Relaxed structures from a DFT study of Y on Al's site next to interstitial O in Al2O3 (R-3c)

They can include metastable forms and reference structures, such as a clean host or a free molecule. Learned potentials proposed many of the starting structures, and made any amorphous part.

A periodic cell (Al75O115Y, charge +2, net moment 2 μB), relaxed in HSE06:
191
Lattice="4.7529 10.9763 -4.3267 7.1293 -9.6043 -4.3267 -11.8822 -1.372 -4.3267" pbc="T T T"
O -0.725 -1.471 -11.909
O 1.64 0.064 -11.876
O -0.931 1.371 -11.905
Al -0.012 0.031 -11.044
Al 0.037 -2.628 -10.6
Al -2.377 1.381 -10.585
Al 2.387 1.34 -10.526
O -2.194 -5.104 -9.849
O 1.045 -3.883 -9.777
O -1.649 -2.802 -9.769
O -4.026 -1.257 -9.751
O -4.02 1.256 -9.759
O 3.171 -2.834 -9.717
O 5.485 -1.262 -9.734
O 0.743 -1.207 -9.728
O -1.451 0.02 -9.743
O 3.305 -0.014 -9.707
O 0.728 1.271 -9.728
O 5.482 1.258 -9.728
O 3.087 2.834 -9.71
O -1.657 2.852 -9.731
O -3.846 4.111 -9.724
O 0.912 4.104 -9.72
O -1.655 5.363 -9.733
O -4.03 -4.029 -9.551
O -1.718 -7.249 -9.337
Y -0.109 -5.512 -9.252
Al 2.39 -1.38 -8.878
Al 7.122 -1.355 -8.935
Al -2.364 -1.338 -8.909
Al -4.742 2.722 -8.909
Al -0.01 2.737 -8.884
Al 4.752 2.743 -8.894
Al -2.373 6.841 -8.891
Al -4.862 -5.55 -8.819
Al -4.779 -8.253 -8.42
Al 2.391 -4.092 -8.393
Al -4.737 -0.032 -8.44
Al 0.016 0.006 -8.405
Al 4.737 0.011 -8.401
Al 9.514 0.043 -8.442
Al -2.377 4.106 -8.411
Al 2.38 4.105 -8.391
Al -4.724 8.199 -8.422
Al -2.465 -4.053 -8.308
O -3.129 -8.397 -7.563
O -5.498 -6.775 -7.553
O -3.318 -5.522 -7.555
O -5.501 -4.236 -7.559
O 4.021 -4.227 -7.562
O -3.131 -2.594 -7.554
O 1.648 -2.62 -7.559
O 6.393 -2.61 -7.568
O -5.678 -1.387 -7.584
O -0.921 -1.371 -7.581
O 8.549 -1.32 -7.582
O -3.095 -0.113 -7.586
O 1.651 -0.105 -7.556
O 6.392 -0.081 -7.586
O -5.444 1.456 -7.63
O -0.718 1.481 -7.569
O 4.02 1.495 -7.559
O 8.775 1.494 -7.584
O -3.292 2.731 -7.573
O 1.456 2.745 -7.556
O 6.2 2.764 -7.58
O -0.731 3.997 -7.579
O 4.025 4.008 -7.564
O 8.773 4.008 -7.57
O -3.1 5.587 -7.574
O 1.659 5.595 -7.578
O -0.918 6.843 -7.579
O -5.662 6.876 -7.611
O -3.088 8.1 -7.573
O -0.921 -9.683 -7.53
O -0.741 -6.982 -7.525
O 1.453 -5.476 -7.546
O -0.814 -4.22 -7.522
O 3.833 -1.363 -7.549
O -5.511 3.991 -7.506
O -7.801 5.588 -7.549
Al 9.561 -2.585 -6.906
Al -7.046 1.327 -6.81
Al 0.003 5.479 -6.758
Al -7.148 -6.867 -6.717
Al -2.439 -6.917 -6.678
Al 2.374 -6.855 -6.729
Al -4.767 -2.74 -6.707
Al -0.004 -2.721 -6.723
Al 4.736 -2.744 -6.723
Al -2.352 1.352 -6.736
Al 2.372 1.373 -6.722
Al 7.13 1.407 -6.747
Al -4.725 5.523 -6.733
Al 4.755 5.494 -6.747
Al -2.357 9.559 -6.703
Al 4.727 -5.485 -6.253
Al 7.052 -1.288 -6.309
Al -4.68 2.693 -6.269
Al -0.007 2.743 -6.252
Al 4.751 2.745 -6.254
Al -2.359 6.856 -6.252
Al 2.372 6.869 -6.267
Al 7.131 6.86 -6.251
Al 2.386 -9.612 -6.239
Al -4.76 -5.497 -6.21
Al 0.021 -5.423 -6.238
Al -7.126 -1.432 -6.243
Al -2.365 -1.37 -6.248
Al 2.374 -1.357 -6.238
O 0.882 -6.861 -5.452
O 7.705 -5.563 -5.456
O 3.09 -8.116 -5.403
O 5.64 -6.874 -5.419
O -1.64 -5.625 -5.429
O 3.088 -5.601 -5.402
O -8.772 -4.013 -5.412
O -4.014 -4.021 -5.408
O 0.73 -3.979 -5.403
O 5.436 -4.004 -5.394
O -6.197 -2.783 -5.411
O -1.451 -2.737 -5.402
O 3.286 -2.733 -5.396
O -8.781 -1.506 -5.396
O -4 -1.519 -5.404
O 0.729 -1.472 -5.402
O 5.468 -1.476 -5.407
O -6.339 -0.042 -5.385
O -1.628 0.105 -5.416
O 3.1 0.131 -5.395
O -8.462 1.087 -5.365
O -3.791 1.33 -5.419
O 0.926 1.394 -5.39
O 5.672 1.371 -5.418
O -6.28 2.322 -5.438
O -1.653 2.631 -5.413
O 3.112 2.655 -5.38
O -4.056 4.215 -5.397
O 0.712 4.236 -5.434
O 5.475 4.225 -5.391
O -1.467 5.479 -5.418
O 3.305 5.498 -5.409
O 5.485 6.742 -5.409
O 0.707 6.769 -5.443
O 3.109 8.333 -5.388
O 0.936 9.609 -5.412
Al 4.733 -8.229 -4.572
Al -2.362 -4.125 -4.577
Al 2.374 -4.11 -4.561
Al -4.678 -0.058 -4.57
Al 0.008 0.005 -4.57
Al 4.746 0.011 -4.565
Al -2.394 4.105 -4.57
Al 2.353 4.14 -4.645
Al 4.782 8.247 -4.594
Al -9.588 -0.133 -4.478
Al 2.381 -6.852 -4.088
Al -4.743 -2.767 -4.074
Al 0.001 -2.733 -4.083
Al 4.719 -2.737 -4.082
Al -6.987 1.128 -4.055
Al -2.371 1.369 -4.095
Al 2.367 1.394 -4.078
Al -0.068 5.516 -4.142
Al 4.775 5.478 -4.117
O 1.598 5.495 -3.376
O 1.642 -5.379 -3.252
O -0.918 -4.117 -3.252
O -3.272 -0.014 -3.252
O -3.113 2.851 -3.251
O -0.943 4.126 -3.266
O 3.823 -4.119 -3.236
O -3.091 -2.863 -3.245
O 1.645 -2.856 -3.24
O -5.457 -1.288 -3.222
O -0.719 -1.258 -3.239
O 4.015 -1.255 -3.239
O 1.457 0.022 -3.237
O -5.422 1.218 -3.222
O -0.732 1.258 -3.25
O 4.023 1.268 -3.237
O 1.625 2.918 -3.228
O 3.819 4.182 -3.129
Al -2.366 -1.376 -2.416
Al 2.362 -1.371 -2.408
Al -0.069 2.736 -2.414
Al 2.077 4.332 -2.095
Al -0.004 0.002 -1.933
O 0.924 -1.361 -1.097
O -1.648 -0.107 -1.087
O 0.723 1.492 -1.079

A periodic cell (Al75O115Y, charge +1, net moment 1 μB), relaxed in HSE06:
191
Lattice="4.7529 10.9763 -4.3267 7.1293 -9.6043 -4.3267 -11.8822 -1.372 -4.3267" pbc="T T T"
O -0.726 -1.463 -11.904
O 1.653 0.133 -11.907
O -0.936 1.378 -11.904
Al 0.003 0.043 -11.061
Al -0.004 -2.636 -10.613
Al -2.38 1.367 -10.583
Al 2.373 1.374 -10.571
O -1.955 -5.359 -9.789
O 1.088 -3.805 -9.765
O -4.019 1.251 -9.758
O -3.916 -4.059 -9.714
O -1.635 -2.872 -9.722
O 3.201 -2.811 -9.709
O -4.016 -1.256 -9.747
O 0.744 -1.197 -9.75
O 5.497 -1.24 -9.737
O -1.452 0.001 -9.742
O 3.306 0.018 -9.738
O 0.72 1.291 -9.734
O 5.478 1.277 -9.745
O -1.673 2.852 -9.727
O 3.058 2.882 -9.734
O -3.861 4.111 -9.714
O 0.81 4.161 -9.657
O -1.7 5.375 -9.719
Y 0.057 -5.476 -9.291
Al -4.789 -5.472 -8.889
Al -2.367 -1.376 -8.901
Al 2.393 -1.353 -8.897
Al 7.134 -1.369 -8.895
Al -4.755 2.711 -8.918
Al -0.042 2.735 -8.864
Al 4.746 2.753 -8.896
Al -2.395 6.864 -8.881
Al -4.795 -8.225 -8.425
Al -2.448 -4.109 -8.385
Al 2.44 -4.058 -8.377
Al -4.735 -0.034 -8.442
Al 0.01 0 -8.421
Al 4.756 0.012 -8.411
Al 9.505 0.005 -8.421
Al -2.39 4.117 -8.408
Al -4.742 8.254 -8.429
Al 2.38 4.111 -8.339
O -1.512 -6.763 -7.918
O -0.913 -9.621 -7.589
O -5.522 -6.748 -7.564
O -5.539 -4.207 -7.552
O 4.051 -4.223 -7.558
O -3.111 -2.626 -7.566
O 1.657 -2.612 -7.554
O 6.394 -2.622 -7.581
O -5.672 -1.396 -7.6
O -0.911 -1.384 -7.584
O 3.834 -1.355 -7.565
O 8.579 -1.361 -7.578
O -3.09 -0.126 -7.584
O 1.65 -0.102 -7.576
O 6.402 -0.101 -7.578
O -5.452 1.452 -7.644
O -0.722 1.475 -7.572
O 4.017 1.499 -7.58
O 8.777 1.482 -7.583
O -3.291 2.73 -7.575
O 1.447 2.745 -7.557
O 6.202 2.749 -7.571
O -0.752 3.993 -7.554
O 4.029 4.01 -7.56
O 8.766 3.998 -7.567
O -3.102 5.602 -7.565
O 1.653 5.597 -7.557
O -0.921 6.846 -7.563
O -5.666 6.898 -7.616
O -3.096 8.126 -7.577
O -3.171 -8.35 -7.532
O -3.426 -5.44 -7.52
O 1.518 -5.449 -7.5
O -0.781 -4.268 -7.505
O -5.522 4.013 -7.48
O -7.846 5.579 -7.503
O -0.32 -7.028 -7.446
Al -7.094 1.313 -6.813
Al -7.158 -6.873 -6.726
Al 2.41 -6.868 -6.719
Al -4.756 -2.739 -6.73
Al -0.004 -2.741 -6.728
Al 4.757 -2.728 -6.726
Al 9.437 -2.737 -6.744
Al -2.349 1.339 -6.734
Al 2.373 1.37 -6.73
Al 7.131 1.38 -6.746
Al -0.003 5.475 -6.727
Al 4.757 5.494 -6.725
Al -4.719 5.558 -6.735
Al -2.365 9.592 -6.721
Al -2.667 -6.834 -6.553
Al 2.39 -9.619 -6.252
Al -7.134 -1.444 -6.275
Al -2.358 -1.387 -6.257
Al 7.097 -1.347 -6.251
Al -9.577 2.695 -6.283
Al -4.661 2.686 -6.292
Al 4.754 -5.481 -6.242
Al -4.86 -5.43 -6.238
Al 0.056 -5.421 -6.175
Al 2.374 -1.367 -6.248
Al -0.004 2.741 -6.237
Al 4.755 2.741 -6.25
Al -2.335 6.873 -6.24
Al 2.372 6.861 -6.244
Al 7.125 6.867 -6.24
O -6.235 2.309 -5.477
O 3.104 -8.127 -5.413
O 5.657 -6.871 -5.413
O 0.937 -6.843 -5.378
O -1.662 -5.627 -5.421
O 3.121 -5.602 -5.385
O 7.819 -5.614 -5.399
O -8.782 -3.999 -5.409
O -4.037 -4.01 -5.391
O 0.743 -3.975 -5.377
O 5.466 -3.998 -5.403
O -6.205 -2.776 -5.407
O -1.449 -2.75 -5.4
O 3.291 -2.742 -5.404
O -8.78 -1.487 -5.418
O -3.994 -1.52 -5.414
O 0.729 -1.481 -5.407
O 5.455 -1.475 -5.42
O -6.331 -0.056 -5.437
O -1.622 0.094 -5.42
O 3.098 0.121 -5.416
O -8.538 1.318 -5.449
O -3.775 1.325 -5.427
O 0.923 1.375 -5.406
O 5.674 1.364 -5.428
O -1.648 2.625 -5.407
O 3.109 2.647 -5.396
O -4.057 4.223 -5.389
O 0.721 4.223 -5.419
O 5.475 4.232 -5.396
O -1.455 5.477 -5.404
O 3.301 5.492 -5.397
O 0.721 6.749 -5.413
O 5.477 6.748 -5.392
O 3.115 8.333 -5.394
O 0.933 9.6 -5.41
Al 4.741 -8.242 -4.571
Al -2.379 -4.118 -4.564
Al -4.66 -0.061 -4.576
Al -9.515 -0.006 -4.58
Al 0.011 -0.007 -4.57
Al 4.749 0.002 -4.586
Al -2.38 4.105 -4.562
Al 2.358 4.13 -4.58
Al 4.771 8.248 -4.578
Al 2.392 -4.114 -4.547
Al -6.969 1.103 -4.213
Al 2.376 -6.857 -4.077
Al -4.751 -2.77 -4.08
Al 0.002 -2.738 -4.076
Al 4.728 -2.738 -4.088
Al -2.357 1.364 -4.091
Al 2.372 1.368 -4.096
Al -0.023 5.491 -4.095
Al 4.754 5.498 -4.096
O 4.006 -1.263 -3.251
O -3.259 -0.025 -3.255
O -5.408 1.205 -3.258
O 4.03 1.239 -3.273
O 1.619 5.369 -3.29
O 1.646 -5.374 -3.232
O -0.919 -4.124 -3.246
O 3.819 -4.117 -3.233
O -3.096 -2.867 -3.239
O 1.643 -2.856 -3.232
O -5.461 -1.283 -3.237
O -0.72 -1.264 -3.24
O 1.455 0.004 -3.25
O -0.724 1.255 -3.248
O -3.094 2.849 -3.25
O 1.641 2.852 -3.247
O -0.925 4.112 -3.244
O 3.852 4.14 -3.187
Al -2.362 -1.384 -2.403
Al 2.36 -1.371 -2.408
Al -0.026 2.734 -2.407
Al -0.003 0.004 -1.928
O 0.918 -1.357 -1.093
O -1.645 -0.115 -1.083
O 0.723 1.489 -1.085

A periodic cell (Al75O115Y), relaxed in HSE06:
191
Lattice="4.7529 10.9763 -4.3267 7.1293 -9.6043 -4.3267 -11.8822 -1.372 -4.3267" pbc="T T T"
O -0.745 -1.489 -11.889
O 1.653 0.106 -11.891
O -0.912 1.361 -11.886
Al 0.011 -0.009 -11.054
Al -0.007 -2.746 -10.581
Al -2.328 1.413 -10.563
Al 2.382 1.374 -10.575
O -3.809 -4.282 -9.798
O -1.631 -5.391 -9.747
O 0.91 -4.113 -9.738
O -1.668 -2.858 -9.734
O 3.102 -2.855 -9.735
O 0.724 -1.264 -9.745
O 5.471 -1.265 -9.744
O -3.803 -0.926 -9.707
O -1.418 0.021 -9.717
O 3.301 0 -9.727
O 0.742 1.273 -9.733
O 5.48 1.254 -9.727
O -3.913 1.41 -9.7
O -1.616 2.89 -9.734
O 3.113 2.851 -9.722
O 0.934 4.126 -9.734
O -3.814 4.157 -9.731
O -1.637 5.396 -9.741
Al 7.117 -1.39 -8.954
Al -4.77 -5.557 -8.897
Al -0.008 -5.491 -8.893
Al 2.367 -1.371 -8.904
Al 4.766 2.75 -8.907
Al -4.736 2.82 -8.894
Al 0.018 2.763 -8.893
Al -2.371 6.877 -8.907
Al -2.245 -1.363 -8.814
Al -4.745 -8.26 -8.41
Al -2.397 -4.132 -8.425
Al 2.344 -4.129 -8.435
Al 0.021 0.036 -8.418
Al 4.749 -0.008 -8.421
Al 9.492 -0.019 -8.405
Al -2.36 4.136 -8.411
Al 2.385 4.122 -8.418
Al -4.752 8.232 -8.414
Al -4.656 0.173 -8.325
O 6.341 -2.735 -7.693
O -0.924 -9.604 -7.558
O -3.102 -8.352 -7.561
O -5.465 -6.769 -7.558
O -0.736 -6.75 -7.564
O -3.295 -5.499 -7.573
O 1.439 -5.49 -7.578
O 3.984 -4.292 -7.604
O -5.466 -4.231 -7.589
O -0.745 -4.231 -7.58
O -3.07 -2.611 -7.568
O 1.624 -2.642 -7.584
O -0.884 -1.354 -7.554
O 3.817 -1.386 -7.56
O 8.549 -1.416 -7.565
O 1.638 -0.112 -7.606
O -0.716 1.507 -7.569
O 8.787 1.493 -7.582
O 1.468 2.752 -7.572
O 6.218 2.788 -7.63
O -5.48 4.041 -7.58
O -0.712 4.016 -7.579
O 4.032 4.019 -7.573
O 8.798 4.014 -7.586
O -7.859 5.602 -7.574
O -3.101 5.613 -7.573
O 1.654 5.602 -7.582
O -5.682 6.869 -7.567
O -0.918 6.868 -7.577
O -3.105 8.123 -7.57
O -3.043 -0.071 -7.505
O 6.376 -0.129 -7.533
O 4.052 1.467 -7.52
O -5.477 1.563 -7.536
O -3.282 2.785 -7.542
O -5.591 -1.209 -7.385
Al 4.658 -2.869 -6.781
Al 7.148 1.462 -6.791
Al 0.005 5.498 -6.754
Al -7.119 -6.86 -6.725
Al -2.381 -6.864 -6.729
Al 2.355 -6.865 -6.736
Al -0.022 -2.764 -6.723
Al 9.525 -2.788 -6.738
Al -4.74 -2.71 -6.737
Al -7.142 1.388 -6.702
Al -2.352 1.414 -6.699
Al 2.347 1.37 -6.726
Al -4.752 5.503 -6.74
Al 4.757 5.522 -6.732
Al -2.379 9.602 -6.736
Al 7.062 -1.711 -6.411
Al -4.743 -5.474 -6.256
Al -0.014 -5.494 -6.257
Al 2.306 -1.405 -6.272
Al -0.004 2.76 -6.251
Al 4.768 2.835 -6.272
Al -2.379 6.849 -6.264
Al 2.377 6.858 -6.257
Al 7.13 6.874 -6.25
Al 2.375 -9.603 -6.25
Al 4.743 -5.583 -6.25
Al -7.12 -1.347 -6.25
Al -2.371 -1.348 -6.2
Al -9.513 2.732 -6.248
Al -4.755 2.761 -6.238
O 5.468 -1.904 -5.529
O 3.107 -8.127 -5.409
O 0.911 -6.857 -5.427
O 5.683 -6.919 -5.412
O -1.649 -5.599 -5.407
O 3.081 -5.619 -5.421
O 7.858 -5.647 -5.407
O 5.449 -4.191 -5.381
O -8.787 -4.009 -5.39
O -4.017 -3.993 -5.418
O 0.702 -4.014 -5.412
O 3.231 -2.794 -5.431
O -6.195 -2.73 -5.399
O -1.464 -2.744 -5.404
O -8.773 -1.49 -5.399
O -3.995 -1.479 -5.359
O 0.69 -1.498 -5.407
O -6.419 0.142 -5.363
O -1.637 0.124 -5.377
O 2.877 0.107 -5.448
O -8.594 1.39 -5.381
O -3.833 1.382 -5.392
O 0.876 1.416 -5.393
O 5.892 1.669 -5.446
O -6.404 2.647 -5.397
O -1.651 2.637 -5.405
O 3.133 2.622 -5.401
O -4.039 4.234 -5.412
O 0.745 4.225 -5.424
O 5.493 4.292 -5.416
O -1.461 5.457 -5.442
O 3.299 5.491 -5.414
O 0.728 6.737 -5.435
O 5.476 6.773 -5.415
O 3.091 8.336 -5.394
O 0.911 9.599 -5.394
O 7.179 -0.582 -5.113
Y 4.892 -0.035 -4.822
Al 4.753 -8.253 -4.564
Al -2.381 -4.115 -4.57
Al 2.341 -4.134 -4.571
Al -9.499 -0.006 -4.566
Al -4.76 0.008 -4.56
Al 0.008 0.009 -4.557
Al -2.391 4.104 -4.578
Al 2.395 4.108 -4.567
Al 4.751 8.241 -4.568
Al 2.396 -6.838 -4.109
Al 4.742 -2.854 -4.09
Al -4.749 -2.734 -4.09
Al -0.008 -2.737 -4.082
Al -7.135 1.375 -4.074
Al -2.375 1.357 -4.07
Al 2.357 1.371 -4.063
Al 0.005 5.418 -4.136
Al 4.754 5.499 -4.091
O 1.643 -5.372 -3.254
O -0.928 4.077 -3.264
O 1.652 5.353 -3.272
O 3.812 -4.151 -3.24
O -0.926 -4.108 -3.246
O -3.105 -2.858 -3.235
O 1.642 -2.858 -3.244
O 4.05 -1.356 -3.19
O -5.481 -1.259 -3.232
O -0.733 -1.268 -3.233
O -3.3 -0.003 -3.227
O 1.448 -0.012 -3.235
O -0.728 1.247 -3.229
O -5.487 1.259 -3.232
O 3.973 1.302 -3.175
O -3.116 2.83 -3.242
O 1.645 2.855 -3.243
O 3.837 4.124 -3.247
Al -2.376 -1.375 -2.397
Al 2.396 -1.382 -2.4
Al 0.004 2.723 -2.4
Al 0.001 -0.014 -1.915
O 0.92 -1.374 -1.073
O -1.651 -0.133 -1.072
O 0.737 1.46 -1.073

A periodic cell (Al75O115Y, charge +2, net moment 2 μB), relaxed in DD-r2SCAN (32.2% exact exchange):
191
Lattice="4.7188 10.8976 -4.2966 7.0782 -9.5354 -4.2966 -11.797 -1.3622 -4.2966" pbc="T T T"
O -0.719 -1.46 -11.824
O 1.629 0.066 -11.795
O -0.925 1.359 -11.821
Al -0.01 0.032 -10.966
Al 0.038 -2.605 -10.526
Al 2.371 1.327 -10.456
Al -2.359 1.369 -10.51
O -2.188 -5.057 -9.777
O 1.043 -3.844 -9.705
O -1.635 -2.779 -9.701
O 5.447 -1.255 -9.664
O -3.997 -1.249 -9.683
O 0.741 -1.197 -9.66
O -1.44 0.019 -9.674
O -3.991 1.246 -9.69
O 5.442 1.248 -9.659
O 0.724 1.264 -9.659
O -1.646 2.828 -9.659
O -3.821 4.079 -9.653
O -1.645 5.322 -9.66
O 3.153 -2.814 -9.646
O 3.281 -0.016 -9.637
O 3.064 2.813 -9.643
O 0.902 4.075 -9.647
O -4.031 -3.988 -9.469
O -1.7 -7.188 -9.274
Y -0.109 -5.472 -9.215
Al 7.072 -1.348 -8.871
Al 2.374 -1.371 -8.814
Al -2.347 -1.33 -8.845
Al -4.708 2.699 -8.844
Al -0.012 2.715 -8.817
Al 4.716 2.722 -8.831
Al -2.357 6.79 -8.826
Al -4.836 -5.52 -8.747
Al -4.744 -8.197 -8.361
Al -4.704 -0.034 -8.38
Al 9.446 0.041 -8.381
Al -4.689 8.143 -8.363
Al 2.373 -4.065 -8.333
Al -2.44 -4.031 -8.251
Al 0.016 0.005 -8.347
Al 4.702 0.01 -8.343
Al -2.36 4.074 -8.349
Al 2.364 4.074 -8.329
O -5.408 1.443 -7.576
O -5.618 6.828 -7.557
O -0.912 -9.62 -7.476
O -3.106 -8.336 -7.509
O -0.734 -6.955 -7.462
O -5.461 -6.733 -7.493
O -3.296 -5.486 -7.5
O 1.44 -5.439 -7.494
O -5.463 -4.21 -7.503
O -0.804 -4.195 -7.47
O 3.991 -4.198 -7.508
O -3.107 -2.582 -7.502
O 1.637 -2.602 -7.504
O 6.347 -2.593 -7.512
O -5.635 -1.383 -7.533
O -0.913 -1.363 -7.528
O 3.807 -1.354 -7.495
O 8.488 -1.315 -7.524
O -3.073 -0.115 -7.532
O 1.639 -0.104 -7.502
O 6.345 -0.077 -7.535
O -0.713 1.468 -7.514
O 3.991 1.483 -7.505
O 8.711 1.481 -7.53
O -3.268 2.709 -7.518
O 1.447 2.724 -7.501
O 6.155 2.745 -7.528
O -0.726 3.967 -7.522
O 3.996 3.979 -7.511
O 8.707 3.978 -7.516
O -7.738 5.545 -7.492
O -3.077 5.544 -7.518
O 1.648 5.553 -7.523
O -0.909 6.79 -7.523
O -3.065 8.041 -7.518
O -5.474 3.963 -7.446
Al 9.499 -2.572 -6.861
Al -7.002 1.315 -6.762
Al -7.099 -6.822 -6.666
Al 2.353 -6.811 -6.685
Al -4.731 -2.724 -6.659
Al -0.003 -2.7 -6.675
Al 4.701 -2.727 -6.673
Al -2.335 1.339 -6.686
Al 2.355 1.362 -6.671
Al 7.079 1.4 -6.698
Al 0.004 5.437 -6.705
Al -4.69 5.485 -6.683
Al 4.722 5.453 -6.698
Al -2.339 9.488 -6.654
Al -2.436 -6.869 -6.621
Al 6.994 -1.27 -6.271
Al 2.368 -9.545 -6.196
Al -4.731 -5.457 -6.162
Al 0.027 -5.372 -6.191
Al 4.691 -5.45 -6.209
Al -7.074 -1.428 -6.203
Al -2.347 -1.363 -6.205
Al 2.358 -1.348 -6.193
Al -4.646 2.668 -6.223
Al -0.006 2.723 -6.205
Al 4.716 2.724 -6.209
Al -2.34 6.805 -6.207
Al 2.356 6.817 -6.222
Al 7.081 6.81 -6.206
O 3.065 -8.06 -5.365
O 0.868 -6.814 -5.421
O 5.596 -6.828 -5.379
O -1.627 -5.586 -5.393
O 3.063 -5.563 -5.364
O 7.643 -5.523 -5.412
O -8.708 -3.986 -5.373
O -3.984 -3.996 -5.368
O 5.394 -3.979 -5.352
O 0.728 -3.947 -5.362
O -6.151 -2.768 -5.371
O -1.44 -2.721 -5.365
O 3.262 -2.714 -5.357
O -8.715 -1.497 -5.358
O -3.967 -1.513 -5.365
O 0.724 -1.461 -5.363
O 5.427 -1.465 -5.369
O -6.285 -0.056 -5.351
O -1.615 0.101 -5.377
O 3.078 0.128 -5.357
O -3.762 1.316 -5.38
O 5.631 1.36 -5.381
O -6.23 2.295 -5.397
O -1.64 2.611 -5.373
O -4.028 4.182 -5.357
O 0.71 4.203 -5.392
O 5.438 4.193 -5.353
O -1.456 5.438 -5.377
O 3.281 5.457 -5.368
O 0.704 6.718 -5.401
O 5.447 6.694 -5.37
O 0.929 9.538 -5.372
O -8.389 1.075 -5.326
O 0.919 1.384 -5.349
O 3.091 2.636 -5.339
O 3.088 8.27 -5.347
Al 2.338 4.109 -4.599
Al 4.751 8.187 -4.56
Al 4.697 -8.172 -4.539
Al -2.344 -4.097 -4.542
Al 2.359 -4.082 -4.525
Al -9.512 -0.126 -4.45
Al -4.639 -0.063 -4.536
Al 0.009 0.005 -4.535
Al 4.711 0.009 -4.533
Al -2.377 4.074 -4.535
Al 2.363 -6.804 -4.062
Al 0.002 -2.713 -4.053
Al 4.685 -2.719 -4.051
Al -2.353 1.357 -4.065
Al 4.743 5.437 -4.089
Al -0.066 5.473 -4.11
Al -4.709 -2.751 -4.045
Al -6.935 1.098 -4.047
Al 2.351 1.383 -4.046
O 1.587 5.451 -3.346
O 1.629 -5.342 -3.229
O -0.909 -4.089 -3.228
O 3.796 -4.092 -3.211
O -3.068 -2.845 -3.22
O 1.633 -2.835 -3.215
O -5.416 -1.284 -3.197
O -0.714 -1.251 -3.214
O 3.985 -1.25 -3.216
O -3.246 -0.016 -3.227
O 1.448 0.021 -3.213
O -5.388 1.203 -3.202
O -0.726 1.249 -3.225
O 3.997 1.253 -3.217
O -3.093 2.827 -3.228
O 1.617 2.897 -3.197
O -0.936 4.094 -3.241
O 3.797 4.154 -3.108
Al -2.349 -1.369 -2.396
Al 2.346 -1.363 -2.388
Al -0.066 2.717 -2.393
Al 2.065 4.302 -2.06
Al -0.004 0.002 -1.918
O 0.918 -1.352 -1.087
O -1.635 -0.107 -1.077
O 0.719 1.482 -1.07
